Simulation summary

formula & space group & system & theory & remark & result & experiment \\
\hline
YLaPdCu & F$\bar{4}$3m & keeping the YScPdCu lattice & r2SCAN+D3(BJ)-ATM & - & density of states within about 0.2 eV of the Fermi level 0.686 states/eV per atom; mean Fermi velocity 4.555 10⁵ m/s & - \\
fcc palladium & - & biaxially strained by -0.75% in the (111) plane & rMS-RPBEl & - & density of states within about 0.2 eV of the Fermi level 2.096 states/eV per atom; mean Fermi velocity 3.057 10⁵ m/s; Drude plasma energy (mean over directions) 7.496 eV; Drude plasma energy (in the basal plane) 7.625 eV; Drude plasma energy (along c) 7.233 eV; resistivity times mean free path, ρλ (mean over directions) 4.285 10⁻¹⁶ Ω m² & unstrained Pd (Fm-3m): plasma energy 6.5 eV (crystalline, Drude fit), plasma energy 6.5 eV (crystalline, Drude range up to 0.16 eV, damping 0.16 eV, optical) \\
LaNi$_{3}$Cu$_{2}$ & P6/mmm & biaxially strained by +2.4% in the (0001) plane & MS-B86bl & - & density of states within about 0.2 eV of the Fermi level 0.615 states/eV per atom & - \\
Ba$_{2}$Cu & Amm2 & - & LAK & - & density of states within about 0.2 eV of the Fermi level 0.833 states/eV per atom; mean Fermi velocity 3.570 10⁵ m/s & - \\
NiTa$_{7}$ & P4/mmm & - & HISS & - & density of states within about 0.2 eV of the Fermi level 0.605 states/eV per atom & - \\
ScGeSe$_{3}$ & Cmc2$_{1}$ & biaxially strained by +0.5% in the (010) plane & rev-vdW-DF2 & - & density of states within about 0.2 eV of the Fermi level 0.277 states/eV per atom & - \\
Sr2ZrAlO6 & #225 & keeping the Sr2TiAlO6 lattice & OFR2 & - & density of states within about 0.2 eV of the Fermi level 0.431 states/eV per atom & - \\
TaHf$_{2}$MoCo$_{2}$ & Fmm2 & - & GAM & - & density of states within about 0.2 eV of the Fermi level 0.916 states/eV per atom & - \\
Ti4NbCo3 & P4/mmm & - & PBEsol+SOC & - & density of states within about 0.2 eV of the Fermi level 1.046 states/eV per atom; largest spin moment on one atom 0.908 μB; largest orbital moment on one atom, in size 0.033 μB & - \\
CdTi2Mo & P4/mmm & on the lattice of MgTi2Mo & DFT-r2SCAN & - & density of states within about 0.2 eV of the Fermi level 0.925 states/eV per atom; mean Fermi velocity 2.926 10⁵ m/s; Drude plasma energy (mean over directions) 3.833 eV; Drude plasma energy (in the basal plane) 3.833 eV; resistivity times mean free path, ρλ (mean over directions) 11.57 10⁻¹⁶ Ω m²; resistivity times mean free path, ρλ (in the basal plane) 11.30 10⁻¹⁶ Ω m² & - \\
MoMn2Al & Fm-3m & - & r2SCAN+SOC & doubtful & density of states within about 0.2 eV of the Fermi level 0.423 states/eV per atom; largest spin moment on one atom 3.411 μB; largest orbital moment on one atom, in size 0.008 μB & - \\
Sc$_{3}$Ru$_{2}$Pt & Cmmm & - & rev-vdW-DF2 & - & density of states within about 0.2 eV of the Fermi level 0.441 states/eV per atom & - \\
PdRuF6 & R-3 & -0.5% biaxial strain in the (0001) plane & DFT-r2SCAN & doubtful: two programs disagree under PBEsol & density of states within about 0.2 eV of the Fermi level 0.551 states/eV per atom & - \\
Y3AsTe2 & P-3m1 & +1.5% biaxial strain in the (0001) plane & DFT-PBEsol & - & density of states within about 0.2 eV of the Fermi level 0.451 states/eV per atom; energy relative to the unstrained cell 3.526 meV/atom; mean in-plane stress, positive in tension 1.355 GPa & - \\
NbWSe$_{2}$Te$_{2}$ & P$\bar{6}$m2 & - & DFT-r2SCAN & - & density of states within about 0.2 eV of the Fermi level 0.684 states/eV per atom & - \\
Cd3SeC3 & P-6m2 & on the lattice of Ca3SeC3 & optB88-vdW & - & density of states within about 0.2 eV of the Fermi level 0.473 states/eV per atom & - \\